Calculated properties

At the DD-RSH-CAM with spin-orbit coupling level, Sr3SnS4 (R3m) shows a calculated band gap of 1.76 eV.
According to r2SCAN meta-GGA, GaRbSi2O6 (C2221, #20) has a calculated band gap of 5.00 eV.
At the r²SCAN+rVV10 level, Pt2AgS3 (P63mc, #186) shows a calculated band gap of 0.00 eV.
According to DD-r²SCANH with spin-orbit coupling, NaSbBr2F2 (C2/c, #15) has a calculated band gap of 5.01 eV.